First-principles data

trigonal Ti3Hf2N4 in P-3m1, oxygen replacing nitrogen (O_N) (site 2 of 2), 1 out of 16; HSE; N(E) within ~0.4 eV of E_F: 0.298 states/eV per atom
VRuTe3 in R-3; BEEF-vdW; N(E) within ~0.4 eV of E_F: 0.779 states/eV per atom; spin polarisation near the Fermi level: 39.93 %; highest spin moment of any atom: 2.091 Bohr magnetons
tetragonal Zn2Rh2Ba in I4/mmm, cesium replacing barium (Cs_Ba), 1 out of 5; HSE03; N(E) within ~0.4 eV of E_F: 0.323 states/eV per atom
tetragonal cobalt distannide (CoSn2) in I4/mcm, gold replacing cobalt (Au_Co), 1 out of 8; r²SCAN; N(E) within ~0.4 eV of E_F: 0.476 states/eV per atom
monoclinic Pt4S2Se3Te3 in Pm, iodine replacing tellurium (I_Te) (site 2 of 3), I doping level: 16.7%; vdW-DF3-opt2; N(E) within ~0.4 eV of E_F: 0.346 states/eV per atom
trigonal Zn2Ag2Sr3P4 in P-3m1, selenium replacing phosphorus (Se_P) (4-fold site), 1 out of 16; vdW-DF2; N(E) within ~0.4 eV of E_F: 0.108 states/eV per atom
hexagonal Ti6BSb2 in P-62m; vdW-DF-C09; N(E) within ~0.4 eV of E_F: 0.669 states/eV per atom
triclinic Bi2Y6Sb3Te in P-1, tungsten replacing antimony (W_Sb) (site 1 of 2), 1 out of 9; BEEF-vdW; N(E) within ~0.4 eV of E_F: 0.319 states/eV per atom